Simulation summary

DFT (PBEsol) gives rhombohedral In3AlP4 (space group R-3m, rhombohedral) (remark: doubtful) a D(E) averaged from about 0.2 eV below to about 0.2 eV above E_F of 0.468 states/eV per atom.
r2SCAN+rVV10 predicts that hexagonal Ti2Sn (space group P63/mmc, hexagonal) has a D(E) averaged from about 0.2 eV below to about 0.2 eV above E_F of 0.462 states/eV per atom.